First-principles data

compound & space group & system & functional & remark & result \\
\hline
rutile TiO2 & P42/mnm & Pt on Ti's site, charge +1, spin 1/2, about C1 symmetry & PBEsol on HSE06 geometries & - & spin population summed over all O atoms 0.74 electrons; spin population summed over all Pt atoms 0.29 electrons; spin population summed over all Ti atoms -0.03 electrons \\
monoclinic ZrO2 & P21/c & Ta on Zr's site next to Y on Zr's site, charge -1, spin 1/2, about C1 symmetry & PBEsol on HSE06 geometries & - & spin population summed over all O atoms 0.28 electrons; spin population summed over all Ta atoms 0.47 electrons; spin population summed over all Y atoms 0.00 electrons; spin population summed over all Zr atoms 0.25 electrons \\
tetragonal strontium titanium oxide & - & Tc atom occupying a Ti lattice site, charge state +2, total spin 1/2, approximate point group C1 & DD-PBE0 on HSE06 geometries & some of the distortion may be the host's own & spin population summed over all O atoms 0.28 electrons; spin population summed over all Sr atoms 0.01 electrons; spin population summed over all Tc atoms 0.69 electrons; spin population summed over all Ti atoms 0.02 electrons \\
C-type yttrium(III) oxide & - & defect pair of a vacancy on the O sublattice and a Si atom occupying an Y lattice site, q = +2, S = 1/2, 6-fold coordinated Y site with a mean O–Y distance of 2.28 Å, approximate C1 symmetry & DD-PBE0 on HSE06 geometries & - & spin population summed over all O atoms 0.31 electrons; spin population summed over all Si atoms 0.01 electrons; spin population summed over all Y atoms 0.68 electrons \\
ZrSiO4 & I41/amd & vacancy of Si, charge 0, spin 1, about C1 symmetry & PBEsol on HSE06 geometries & a lower, rearranged state exists; the state is in doubt & spin population summed over all O atoms 1.98 electrons; spin population summed over all Si atoms 0.00 electrons; spin population summed over all Zr atoms 0.02 electrons \\
wurtzite zinc monoxide & P63mc, No. 186 & Rh atom occupying a Zn lattice site, Q = +2, S = 1/2, point group ~Cs & r2SCAN on HSE06 geometries & - & spin population summed over all O atoms 0.37 electrons; spin population summed over all Rh atoms 0.60 electrons; spin population summed over all Zn atoms 0.04 electrons \\